Calculated properties

compound & symmetry & system & theory & remark & result \\
\hline
Al$_3$InPAs$_3$ & Pmm2 & - & DFT (PBEsol) & - & volume 23.7 Å³ per atom \\
Sn$_2$GeSSe$_5$ & Cm & - & PBEsol+D3(BJ) & - & mean electron effective mass 0.34 electron masses \\
Sb3AlGa2P2As4 & Cm & - & DFT (PBE) & - & energy of mixing from Sb3Ga3P2As4 and Sb3Al3P2As4 in the Cm structure 1.615 meV/atom \\
ZrNb$_3$B$_8$ & P6/mmm & B$_{i}^{0}$, 24-atom cell & revPBE+SOC & - & density of states within about 0.4 eV of the Fermi level 0.292 states/eV per atom \\
ThPb (11$\bar{2}$0) surface & R$\bar{3}$m & 5.2 Å film & DFT (PBEsol) & - & work function 3.34 eV \\
Ti$_4$Nb$_2$C$_3$N$_3$ & Pm & - & DFT (PBE) & - & density of states within about 0.4 eV of the Fermi level 0.347 states/eV per atom \\
calcium telluride (CaTe) & - & (110)-cut slab, about 9 Å thick, with Cd for the outermost Ca & hybrid DFT (HSE06) & - & calculated smallest direct gap 0.989 eV \\
Lu$_2$Si$_4$TaNbO$_{16}$ & P$\bar{4}$m2 & - & DFT (PBE) & doubtful: it includes the strain energy of another functional's geometry & energy of mixing from LuSi2NbO8 and LuSi2TaO8 in the I-4m2 structure -0.003 meV/atom \\
In$_3$Ga$_9$Te$_2$SeS$_9$ & P31m & - & MACE-MPA-0+D3(BJ) (machine-learned potential) & - & bulk modulus 32 GPa \\
Ga$_2$AlAs$_3$ & P1 & Si$_{Al}$ (site 1 of 2), 1 in 4 & PET-OMat-S (machine-learned potential) & - & substitution energy 1.30 eV \\
Hf$_2$Zr$_2$CN$_3$ & P$\bar{6}$m2 & V$_{N}^{0}$ (next to 6 Hf), 32-atom cell & DFT (r2SCAN) & - & density of states within about 0.4 eV of the Fermi level 0.253 states/eV per atom \\
hafnium nitride (HfN) & P6$_3$/mmc & (10$\bar{1}$0)-oriented surface, 5.4 Å film & RPBE & - & density of states within about 0.2 eV of the Fermi level 0.306 states/eV per atom \\
ordered InAs$_{0.5}$Sb$_{0.5}$ (1 0 0) surface & Pmn2$_1$ & 9.1 Å film & rev-vdW-DF2 & doubtful: it includes the strain energy of another functional's geometry & surface energy 0.50 J/m² \\
SnGeSi & P3m1 & V$_{Ge}^{0}$ (next to 4 Sn), 24-atom cell, from the pure elements & DFT (r2SCAN) & - & formation energy 1.75 eV \\
Hf$_2$TiS$_6$ & - & Hf$_{Ti}^{0}$ in a sheet, 36-atom cell & hybrid DFT (HSE06) & - & calculated widest gap near the Fermi level 1.499 eV; calculated gap between filled and empty levels 1.499 eV \\
cubic Laves phase ZrZn$_2$ & - & Mo$_{Zr}$, 1 in 8 & DFT (PBEsol) & - & lattice constant a 7.234 Å; mean distance from the doped site to its 16 nearest neighbours 2.985 Å; change in volume per atom -2.119 % \\
Hg$_2$Zn$_3$S$_4$Se & Imm2 & - & DFT (PBEsol) & - & volume 22.2 Å³ per atom \\
ThCd$_3$ & P6$_3$/mmc & - & DFT (r2SCAN) & - & volume 24.8 Å³ per atom \\
Co3NiCu2 & C2/m & - & EAM (force field) & without LO-TO splitting & highest zone-center phonon frequency 308 cm⁻¹ \\
PdTaNbSe$_6$ & Cm & - & PBE+D3(BJ) & - & mean spacing of the layers 6.042 Å \\
TaGe2 & P3212 & neutral Ta vacancy, 27-atom cell, Ta-rich & rev-vdW-DF2 & doubtful: it includes the strain energy of another functional's geometry & formation energy 1.87 eV \\
ThCo$_2$As$_2$ & P4/nmm & - & DFT (r2SCAN) & - & density of states within about 0.2 eV of the Fermi level 0.354 states/eV per atom; spin polarisation near the Fermi level 6.46 %; largest spin moment on one atom 0.960 μB \\
AgCuIn$_4$ & I422 & - & DFT (PBE) & - & density of states within about 0.4 eV of the Fermi level 0.403 states/eV per atom \\
TaMoN$_2$ (10$\bar{1}$0) surface & P$\bar{3}$m1 & 10.0 Å film & vdW-DF & - & work function 4.05 eV \\